Task: estimate the PBE result for the (11-20) surface of BiSb (space group R3m) (11.1 Å film) (remark: doubtful: it includes the strain energy of another functional's geometry).
Answer: surface energy 0.36 J/m²

Q: What does rigid-ion Morse (force field) give for monoclinic ZnSnO3 (space group C2/m, monoclinic)?
A: The lowest optical phonon at the zone centre (negative if imaginary) is 84.68 cm⁻¹.

Q: What does PW91 give for a (11-20)-oriented film of Ga3Al2Sb5 (~9 Å thick ({110} of the parent cubic lattice), outermost Sb replaced by Bi)?
A: The ionization energy is 4.11 eV.

Task: estimate the PBEsol result for K2ICl (space group P4/mmm).
Answer: highest zone-centre vibration of the computed cell 149.1 cm⁻¹ and energy of mixing from KI and KCl in the Fm-3m structure 51.17 meV/atom

Q: What does GFN1-xTB (tight binding) give for AlGa5NP2As3 (space group Cm)?
A: The energy of mixing from Ga6NP2As3 and Al6NP2As3 in the Cm structure is -28.96 meV/atom.

Q: What does r2SCAN give for a neutral Al vacancy (next to 1 As and 3 Sb) in Al2AsSb (space group R3m) (28-atom cell)?
A: The mean outward shift of the defect site's first shell of neighbours is -0.293 Å and the largest shift of a host atom is 0.359 Å.

Q: What does PBEsol give for the (001) surface of RuO2 (space group P42/mnm) (7.7 Å film)?
A: The surface energy is 2.03 J/m².

Task: estimate the PET-OMAD-S+D3(BJ) (machine-learned potential) result for WMoSTe3 (space group Pmn21).
Answer: formation energy -0.32 eV per atom